DFT results

scandium hafnium nitride ScHfN (P3m1), neutral Hf-on-Sc antisite defect (Hf_Sc), 27-atom cell | r2SCAN | average outward displacement of the defect's nearest neighbors: -0.022 angstrom | largest atomic shift in the host crystal: 0.030 angstrom